{"compound": "CuNiO2", "space_group": "P63/mmc", "system": "Co substituting for Ni, 1 in 8", "method": "r²SCAN", "N(E) within ~0.4 eV of EF [states/eV per atom]": 0.390, "spin polarization near EF [%]": 92.28, "total spin moment per cell [μ_B]": 7.003, "maximum local spin moment [μ_B]": 1.141}
{"compound": "cubic BaCaInZn", "space_group": "#216", "system": "neutral H interstitial, 32-atom cell, from the pure elements", "method": "r²SCAN", "energy of formation [eV]": -0.28}
{"compound": "Cd7ZnSe5Te3", "space_group": "P3m1", "system": "neutral Te-on-Se antisite (site 3 of 5), 48-atom cell", "method": "HISS", "calculated largest Eg near the Fermi energy [eV]": 1.295, "calculated energy of the lowest unoccupied state relative to the highest occupied state [eV]": 1.295}
{"compound": "B20 CrGe", "space_group": "P213", "system": "(001) surface, 4.7 Å film", "method": "GGA-PBEsol", "N(E) within ~0.2 eV of EF [states/eV per atom]": 0.757, "maximum local spin moment [μ_B]": 0.000}
{"compound": "tetragonal Cr₃V₂", "space_group": "#139", "system": "Sn substituting for vanadium, 1 in 10", "method": "r²SCAN", "unit-cell parameter a [Å]": 2.902, "length of lattice vector c [Å]": 14.58, "mean dopant-site bond length (CN = 8) [Å]": 2.617, "volume change per atom [%]": 2.510}
{"compound": "Cs2NaYCl6", "space_group": "Fm-3m", "method": "LDA", "bulk modulus B0 [GPa]": 28}
{"compound": "tetragonal AsLaPdRhSb", "space_group": "#129", "system": "neutral Rh-site vacancy, 30-atom cell", "method": "HSE06", "N(E) within ~0.4 eV of EF [states/eV per atom]": 0.322}
{"compound": "BaPbTiSnO6", "space_group": "Pmmm", "method": "GAM", "me* [mₑ]": 0.38}
{"compound": "orthorhombic silver selenide (Ag₂Se)", "space_group": "#62", "system": "(010) slab, 9.6 Å film", "method": "PBEsol+D3(BJ)", "ionization energy [eV]": 5.29}
{"compound": "trigonal Al₃Ga₂N₆Sc", "space_group": "#156", "system": "neutral N-site vacancy (site 2 of 6), 36-atom cell", "method": "GW (G₀W₀@HSE06)", "calculated largest Eg near the Fermi energy [eV]": 1.622, "calculated energy of the lowest unoccupied state relative to the highest occupied state [eV]": 1.426}
{"compound": "monoclinic Bi₂Ga₂Sb₂Te₉", "space_group": "#12", "method": "r2SCAN+rVV10", "unit-cell parameter a [Å]": 20.98, "unit cell dimension b [Å]": 4.180, "length of lattice vector c [Å]": 13.97, "density [g cm⁻³]": 6.717, "mean nearest-neighbour (NN) spacing [Å]": 2.881, "cell angle beta (conventional cell) [deg]": 128.1}
{"compound": "trigonal Mo₂S₆Sn", "space_group": "#156", "system": "neutral S-site vacancy (site 4 of 6), 36-atom cell", "method": "rVV10", "remark": "doubtful", "total spin moment per cell [μ_B]": 0.111, "maximum local spin moment [μ_B]": 0.033}
{"compound": "monoclinic tritin tetroxide (Sn₃O₄)", "space_group": "#14", "system": "2D sheet, 1 layer", "method": "rev-vdW-DF2", "me* [mₑ]": 0.72}
{"compound": "monoclinic C₂TeY₄", "space_group": "#11", "system": "I substituting for Te, 1 in 4", "method": "GGA-PBEsol", "N(E) within ~0.4 eV of EF [states/eV per atom]": 0.521}
{"compound": "orthorhombic IrRu₅V₂", "space_group": "#38", "system": "neutral antisite Ru on the vanadium sublattice (site 2 of 2), 32-atom cell, from the pure elements", "method": "LDA", "remark": "doubtful: it includes the strain energy of another functional's geometry", "energy of formation [eV]": 0.37}
{"compound": "Mg2SiO4", "space_group": "P-3m1", "system": "Te substituting for Si, 1 in 6", "observed": "undoped Mg2SiO4 (forsterite, Pnma): band gap = 8.8 eV", "method": "HSE06", "calculated largest Eg near the Fermi energy [eV]": 4.377, "calculated energy of the lowest unoccupied state relative to the highest occupied state [eV]": 4.377}